Calculated properties

Crystal  Space group  Case  Method  Remark  Trap level Et − Ev (-4/-3) [eV]  Trap depth Ec − Et (-4/-3) [eV]
monoclinic HfO2  P21/c  Mo on Hf's site, net spin 1 μB at charge -3 and 0 μB at charge -4, in a metastable form at charge -3  HISS  one charge is never the lowest (negative U); this method missed its lab check  6.46  0.12